TiIrCoSi in No. 216 by SevenNet-0 (machine-learned potential) (remark: not the ground state; without LO-TO splitting) -> highest phonon wavenumber at q = 0 (without LO–TO splitting) 239 cm^-1
CaPd₂P₂ in No. 10, neutral boron interstitial (Bᵢ), 30-atom cell, from the pure elements by r²SCAN+SOC (remark: doubtful: it includes the strain energy of another functional's geometry) -> ΔE_f 2.21 eV
Li2ZnSi in F-43m by DFT-r2SCAN -> m_h* (harmonic average over directions) 0.122 mₑ
CaFe₂Ni₃ in No. 191, neutral calcium interstitial (Caᵢ), 36-atom cell, from the pure elements by DFT-r2SCAN -> ΔE_f 1.23 eV
YRh₂Sn in No. 194, antimony at the tin position (Sb_Sn), 1 in 8 by DFT-r2SCAN -> substitutional energy -0.31 eV
Hf2FePtSb2 in I-42d by DFT-r2SCAN -> cell volume per atom 19.9 Å³/atom
CoPt2O6 in P-31m by PET-OMat-S (machine-learned potential) -> c44 58.60 GPa, Hill-averaged Poisson ratio 0.314, longitudinal sound speed in the polycrystalline material 4.788 km s⁻¹, polycrystalline transverse sound velocity 2.493 km s⁻¹, Θ_D (elastic) 371.8 K
CaMn2NP, (100) film, about 7 Å thick (on the ordered crystal's own axes), with Ni for the outermost Mn by DFT-PBEsol -> workfunction 4.06 eV
CaRuNiSi₂ in No. 119, zirconium at the calcium position (Zr_Ca), 1 in 5 by DFT-r2SCAN -> substitutional energy -0.14 eV
TaSn₂S₂Se₄ in No. 156, neutral selenium-site vacancy (V_Se) (site 2 of 4), 36-atom cell, from the pure elements by rVV10 -> ΔE_f 1.06 eV
KAuC₂ in No. 123, cadmium at the gold position (Cd_Au), 1 in 8 by DFT-PBEsol (remark: doubtful) -> substitutional energy 1.29 eV
BaIn₄Ge₂ in No. 136 by DFT-r2SCAN -> ΔE_f -0.23 eV/atom
NbSn (001) surface in No. 63, 17.7 Å film by r²SCAN+D3(BJ) -> near-Fermi-level density of states (DOS, window half-width ≈ 0.2 eV) 0.499 states/eV per atom
Sr₂Au₃Bi in No. 69, neutral strontium-site vacancy (V_Sr) (13-fold site), 36-atom cell, from the pure elements by DFT-PBEsol -> ΔE_f 3.53 eV
Nb₃V₂N₅ in No. 187, neutral vanadium-site vacancy (v_V), 40-atom cell by DFT-PBEsol -> near-Fermi-level density of states (DOS, window half-width ≈ 0.4 eV) 0.306 states/eV per atom, spin polarization near E_F 7.49 %, total spin magnetic moment of the cell 0.974 Bohr magnetons, maximum site-projected spin moment 0.232 Bohr magnetons
HfZrTa₂Ge₂ in No. 107, tungsten at the tantalum position (W_Ta), 1 in 10 by mBEEF -> near-Fermi-level density of states (DOS, window half-width ≈ 0.4 eV) 0.410 states/eV per atom